Computed values

We ran ωB97M-V//ωB97X-D3(BJ) on the product complex of the gas-phase oxygen transfer CoCp(CO) + N2O → CoOCp(CO) + N2 (triplet) (remark: not checked against measurements) and found that its enthalpy at 298 K relative to the separated reactants is -128.3 kJ/mol.
We ran RPBE on rescaled r²SCAN geometries on a freestanding 0.45-nm-thick (110)-oriented thin film of MoSi<sub>2</sub> (space group I4/mmm) (2 atomic layers, 300 K, current along [1-10]) (remark: not checked against measurements) and found that its ballistic conductance per width is 4.49 G₀/nm, its ballistic conductance per cross-sectional area is 0.762 ×10¹⁵ S/m², its ratio to the bulk's ballistic conductance per area is 6.58 and its ratio to the bulk's conductivity (at the same constant relaxation time) is 5.25.
We ran PBE0-D3(BJ) on r²SCAN+rVV10 geometries on the reaction Si-CH3 + HCl → Si-Cl + CH4 of one molecule with one Si-CH3 bond in organosilicate glass (SiCOH) with CH3/Si = 1/3 (Si<sub>30</sub>C<sub>10</sub>O<sub>55</sub>H<sub>30</sub> model) (at one 1.84 Å bond picked for a low transition state, with the attacked Si bonded to 3 O and 1 C, and the leaving C to 3 H and 1 Si at angles of 110°, 111° and 112° to the bond) (remark: the glass is a bond-switching model) and found that its calculated gap of the cell at Γ (before the molecule comes) is 8.08 eV, its calculated gap of the cell at Γ (with the molecule beside it, before it reacts) is 7.97 eV, its calculated gap of the cell at Γ (at the transition state) is 6.75 eV and its calculated gap of the cell at Γ (in the product) is 8.08 eV.
When dissociative electron ionisation of an isolated W(CO)<sub>3</sub>(NH<sub>3</sub>) molecule into W(CO)<sub>2</sub>(NH<sub>3</sub>)⁺, neutral CO and 2 outgoing electrons is calculated with B2GP-PLYP-D3(BJ)//ωB97X-D3(BJ) (remark: not checked against measurements), the thermochemical threshold energy at 0 K is 9.75 eV.
We ran RPBE//rev-vdW-DF2 on atomic H adsorbed on Mo(110) precovered with 1.1 PhEt per nm² (1.75 nm² cell, PhEt: ethylbenzene) (remark: the same calculation in rev-vdW-DF2 missed its lab check on clean surfaces; the clean surface's cell may differ in width) and found that its change in adsorption energy from the clean surface (positive if weaker) is -0.01 eV.
When the cleavage of the Si-N bond in SiF<sub>3</sub>-NHSiH<sub>3</sub> (Si3N4 cluster model) by aqueous F⁻ in the presence of NH<sub>4</sub>⁺ (3 further explicit waters, etchant at 1 mol/L, its parts already together, associative path) is calculated with ωB97M-V/SMD//B3LYP-D4 (remark: this method missed its lab check), the electronic energy of the third intermediate relative to the separated reactants (adduct) is -97.7 kJ/mol, the electronic energy of the fourth transition state relative to the separated reactants (2 H transfers) is -84.4 kJ/mol, the electronic energy of the fourth intermediate relative to the separated reactants (adduct) is -134.7 kJ/mol, the electronic energy of the fifth transition state relative to the separated reactants (Si-N breaks) is -102.2 kJ/mol and the electronic energy of the product complex relative to the separated reactants is -117.7 kJ/mol.
When the rutile modification of TiO<sub>2</sub> ((001) film at -3% biaxial strain, space group P42/mnm, the ideal rutile cell's axes a ≤ b, single domain at 0 K and fixed strain) is calculated with r²SCAN+rVV10 with its own Born charges and ε∞ (remark: this method missed its lab check; undoped rutile TiO2 comes out much too soft), the static permittivity along a is 146, the static permittivity along b is 146 and the static permittivity along c is 222.
When Ca-doped monoclinic Hf<sub>0.5</sub>Zr<sub>0.5</sub>O<sub>2</sub> (P21/c) with Ca on 3.12% of cation sites and charge-compensating vacancies on 1.56% of O sites (clamped to the polar phase's (001) plane at 0% biaxial strain, in its own lowest orientation, one quasi-random Zr16Hf15CaO63 cell) is calculated with r²SCAN+rVV10 (remark: not checked against measurements), the shortest edge of the pseudocubic cell is 5.045 Å, the middle edge of the pseudocubic cell is 5.253 Å and the longest edge of the pseudocubic cell is 5.280 Å.
We ran GGA-PBEsol on the polar Pca2₁ phase of HfO<sub>2</sub> with 12.5 cat.% Al and compensating vacancies on 3.12% of O sites (stress-free, one quasi-random Hf28Al4O62 cell, single domain, axis 1 the long one and 3 along the polarization as counted from fluorite) (remark: not checked against measurements; a more distorted form of the stress-free polar phase is lower) and found that its elastic constant C11 is 254 GPa, its elastic constant C22 is 349 GPa, its elastic constant C33 is 334 GPa, its elastic constant C23 is 112 GPa, its elastic constant C13 is 62 GPa and its elastic constant C12 is 101 GPa.
When a Ru atom (in C14H17Ru; bonded to 10 C) of the adsorbed product of the step Ru(EtCp)2 → C14H17Ru* + H* (Ru(EtCp)2 dissociates at a C-H bond of an ethyl's CH3) on O-precovered Ru(0001) (0.25 ML, hcp sites, 2×2) (coverage 0.99 per nm²) is calculated with PBEsol ΔSCF on r²SCAN+rVV10 geometries (remark: not checked against measurements; the product may have lower forms; less sure for a transition metal in a compound), the core-level Ru 3d5/2 binding-energy shift (relative to Ru bonded to 10 C in gaseous Ru(EtCp)2, after adding the adsorbate-free surface's work function) is -0.09 eV.
We ran r²SCAN+rVV10 on the reaction O-Zr(NMe2)3* + H2O → O-Zr(NMe2)2(OH)* + HNMe2 (co-reactant's ligand exchange; following O-H* + Zr(NMe2)4 → O-Zr(NMe2)3* + HNMe2; the grafted Zr is bonded to one O and one OH of the surface) on amorphous InGaZnO<sub>4</sub> surface with an OH density of 6.9 nm⁻² (1.16 nm² cell) (remark: not checked against measurements; one patch of a glass that a learned potential made) and found that its adsorption energy before reaction (negative if bound) is -1.08 eV, its reaction energy (from the separated reactants to the separated products) is -1.04 eV, its reaction energy (from the separated reactants to the adsorbed products, before desorption) is -1.40 eV and its desorption energy of the gaseous product is 0.35 eV.
We ran scalar-relativistic r²SCAN on the Ni + Sn system (two neutral atoms in free space) (lowest electronic state found, spin-unrestricted) and found that its expectation value of S² (2.2 Å apart) is 0.55.
When the AlCl2/W(110) adsorption system is calculated with optB88-vdW//rev-vdW-DF2 (remark: the same calculation in rev-vdW-DF2 missed its lab check; a pose with a barely broken bond is lower; some starts fell apart, so it may be short-lived), the formation energy (against Al(s), HCl(g) and H2(g)) is -3.95 eV.
When the reaction Rh(EtCp)(chd)(g) + 39/4 O2(g) → Rh(s) + C6H6(g) + 7 CO2(g) + 11/2 H2O(g) (chd: 1,3-cyclohexadiene) is calculated with ωB97M(2) with measured sublimation enthalpies (remark: the same calculation in ωB97M-V missed its lab check), the reaction enthalpy at 298 K is -42.26 eV.
We ran r²SCAN with HSE06 band edges on Cl<sub>i</sub> in ZrO<sub>2</sub> (space group Pca2<sub>1</sub>) (with the pure elements as reservoirs) (remark: a lower state may be missing; the guest may have taken a host atom's site; not checked against measurements) and found that its formation energy with Fermi level in mid gap is 3.56 eV and its most stable charge with Fermi level in mid gap is -1 e.
When an isolated pair of neutral H and Sc atoms (lowest electronic state found, the interaction energy over the bare nuclei's repulsion) is calculated with scalar-relativistic r²SCAN (remark: not checked against measurements), the screening function (1.2 Å apart) is 0.00300, the screening function (1.3 Å apart) is -0.00205 and the screening function (1.4 Å apart) is -0.00616.